DFT results

1. zinc blende GaAs, palladium substitutional on gallium, charge -1, spin 1, about C3v symmetry, nucleus: As with 3 Ga at 2.42 to 2.45 Å and 1 Pd at 2.44 Å, 2.44 Å from the atom with the most spin, mean of 3 alike: HSE (remark: the ground state is unsure; sensitive to the k-mesh; the isotropic part lacks core polarization; in a test radical the isotropic part was over 25% off the all-electron value) isotropic part of the ⁷⁵As hyperfine interaction 151 MHz, axial component T of the As-75 hyperfine tensor (A∥ = a<sub>iso</sub> + 2T) 33.3 MHz